BaH6Pt (space group R-3m), reaction: release_H2 | the RPA on a reaction (on r2SCAN's orbitals) | energy to give off H2 by the RPA -0.41 eV per molecule